Simulation summary

Ca2Rh4Sn3Sb (space group P-4m2), neutral Sn vacancy (4-fold site), 30-atom cell | r2SCAN | average outward breathing displacement of the defect's nearest neighbours -0.095 Å | largest atomic shift in the host crystal 0.115 Å
CdHg₂Zn₃Se₆ (space group Pmm2, No. 25), neutral V(Se) center (site 3 of 6), 24-atom cell | r2SCAN | average outward breathing displacement of the defect's nearest neighbours -0.228 Å | largest atomic shift in the host crystal 1.625 Å
Ta₃W₂Mo₃P₈ (space group Pm, No. 6), neutral V(P) center (site 8 of 8), 32-atom cell | r2SCAN | average outward breathing displacement of the defect's nearest neighbours -0.005 Å | largest atomic shift in the host crystal 0.067 Å
Hf₃RhCoCuAl₃ (space group P-6, No. 174), neutral Co(Al) center, 27-atom cell | r2SCAN | average outward breathing displacement of the defect's nearest neighbours 0.050 Å | largest atomic shift in the host crystal 0.125 Å
Ti₂Ta₂CoAl₇ (space group Imm2, No. 44), neutral V(Ti) center (site 1 of 2), 24-atom cell | r2SCAN | average outward breathing displacement of the defect's nearest neighbours -0.026 Å | largest atomic shift in the host crystal 0.194 Å
Ti₂Zr₂MoC₅ (space group R3m, No. 160), neutral Ti(Zr) center (site 1 of 2), 40-atom cell | r2SCAN | average outward breathing displacement of the defect's nearest neighbours -0.076 Å | largest atomic shift in the host crystal 0.146 Å
BaBi4O6Cl2 (space group I4/mmm), neutral O vacancy (next to 4 Bi), 26-atom cell | r²SCAN+D3(BJ) | average outward breathing displacement of the defect's nearest neighbours -0.022 Å | largest atomic shift in the host crystal 0.296 Å
Zn₃S₂Te (space group Imm2, No. 44), neutral S(Te) center, 30-atom cell | HSE06 | average outward breathing displacement of the defect's nearest neighbours -0.214 Å | largest atomic shift in the host crystal 0.222 Å
La3AuAl3Si2 (space group P31m), neutral Al vacancy, 27-atom cell | r2SCAN | average outward breathing displacement of the defect's nearest neighbours 0.148 Å | largest atomic shift in the host crystal 0.284 Å
Pb₃CdTe₄ (space group R-3m, No. 166), neutral Cd(Te) center (next to 3 Cd and 3 Pb), 32-atom cell | r2SCAN | average outward breathing displacement of the defect's nearest neighbours -0.017 Å | largest atomic shift in the host crystal 0.286 Å
Cd₂Zn₆S₅Se₃ (space group P3m1, No. 156), neutral Se(S) center (site 2 of 5), 48-atom cell | HSE06 | average outward breathing displacement of the defect's nearest neighbours 0.085 Å | largest atomic shift in the host crystal 0.091 Å
RaSrBr₄ (space group R-3m, No. 166), neutral V(Br) center (4-fold site), 24-atom cell | r2SCAN | average outward breathing displacement of the defect's nearest neighbours -0.045 Å | largest atomic shift in the host crystal 0.106 Å
InAl3PAs3 (space group Pm), neutral As vacancy (site 1 of 6), 32-atom cell | r2SCAN | average outward breathing displacement of the defect's nearest neighbours -0.191 Å | largest atomic shift in the host crystal 0.519 Å
CaAgAsO4 (space group I-4), neutral Ag-on-As antisite, 28-atom cell | r2SCAN | average outward breathing displacement of the defect's nearest neighbours 0.012 Å | largest atomic shift in the host crystal 0.992 Å
MgScAu₄Al₂ (space group R-3m, No. 166), neutral Au(Sc) center, 32-atom cell | r2SCAN | average outward breathing displacement of the defect's nearest neighbours 0.029 Å | largest atomic shift in the host crystal 0.084 Å
InGaSeTe (space group P3m1), neutral Se vacancy (site 1 of 3), 36-atom cell | r²SCAN+D3(BJ) | average outward breathing displacement of the defect's nearest neighbours -0.344 Å | largest atomic shift in the host crystal 0.344 Å
V₂Ir₃Pt₃ (space group P-6m2, No. 187), neutral Pt(V) center (site 2 of 2), 24-atom cell | r2SCAN | average outward breathing displacement of the defect's nearest neighbours 0.036 Å | largest atomic shift in the host crystal 0.048 Å
UPTe (space group I4/mmm), neutral Te-on-P antisite, 30-atom cell | PBEsol | average outward breathing displacement of the defect's nearest neighbours 0.147 Å | largest atomic shift in the host crystal 0.224 Å
TiTaNbIr (space group F-43m, No. 216), neutral Nb(Ta) center, 32-atom cell | r2SCAN | average outward breathing displacement of the defect's nearest neighbours 0.001 Å | largest atomic shift in the host crystal 0.011 Å
Mg₂Cd₂S₃Se (space group R3m, No. 160), neutral V(Mg) center (next to 3 S and 1 Se), 32-atom cell | r2SCAN | average outward breathing displacement of the defect's nearest neighbours 0.087 Å | largest atomic shift in the host crystal 0.279 Å
Hg₂Zn₂OF₆ (space group Fd-3m, No. 227), neutral V(Zn) center, 44-atom cell | r2SCAN | average outward breathing displacement of the defect's nearest neighbours 0.258 Å | largest atomic shift in the host crystal 0.413 Å
In₃AlN₄ (space group Pmn2₁, No. 31), neutral V(N) center (site 3 of 4), 32-atom cell | r2SCAN | average outward breathing displacement of the defect's nearest neighbours -0.089 Å | largest atomic shift in the host crystal 0.099 Å
In₃GaAl₄N₈ (space group P3m1, No. 156), neutral V(Al) center (site 2 of 4), 48-atom cell | r2SCAN | average outward breathing displacement of the defect's nearest neighbours 0.352 Å | largest atomic shift in the host crystal 0.394 Å
Pt₃Pd₂Zn₄ (space group P-3m1, No. 164), neutral V(Pd) center, 36-atom cell | r2SCAN | average outward breathing displacement of the defect's nearest neighbours -0.042 Å | largest atomic shift in the host crystal 0.117 Å